According to LDA, TaNb2MoC4 (P-1) (P-1 order) (remark: doubtful: the cells may differ in a second way, such as a distortion that only some of them made, so their differences needn't come from the stated change) has a density of states within about 0.4 eV of the Fermi energy of 0.313 states/eV per atom.